amorphous In-Ga-Zn oxide (In:Ga:Zn = 3:1:2), In atom (bonded to 6 O at 2.14 to 2.42 Å), defect-free, quenched sample 4 / r2SCAN (remark: such values missed their lab check, which had only other elements; a learned potential made the glass) / QCC C_Q for In-115 129 MHz / quadrupolar asymmetry 0.61
vitreous InGaZnO4, reaction Ga-O + H2 → Ga-H + H-O of one molecule with one Ga-O bond, for the bond with the lowest-lying transition state identified / rev-vdW-DF2 on r2SCAN+rVV10 geometries (remark: barely checked against measurements; a learned potential made the glass; probably about 0.2 eV too low, to judge by coupled cluster on molecules; the search is unsure in glasses with a metal; reducing the cations instead may be far more favourable; the attacked bond doesn't fully break; includes the molecule's move from another atom, where it may react more easily) / E_act with respect to the molecule's most favorable state next to the bond 0.10 eV
LiBi (space group P4/mmm), r2SCAN structure / LAK + Boltzmann transport with a constant mean free path (remark: not checked against measurements) / transverse orbital magnetoresistance Δρ/ρ at Bλ = 100 T nm (averaged over three axes) 1.2 % / transverse orbital magnetoresistance Δρ/ρ at Bλ = 1000 T nm (averaged over three axes) 27 % / longitudinal orbital MR (three-axis average, field × mean free path = 100 T nm) 0.25 % / longitudinal orbital MR (three-axis average, field × mean free path = 1000 T nm) 5.6 %
MgO (magnesium oxide) (space group Fm-3m, #225), palladium-on-magnesium substitution (Pd_Mg), most stable geometry for each charge state / r2SCAN (remark: not checked against measurements) / E(+1/0) - E_VBM 1.61 eV / pressure coefficient of the (+1/0) transition level relative to the valence band maximum 11 meV/GPa / linear pressure coefficient of E_CBM − ε(+1/0) 50 meV/GPa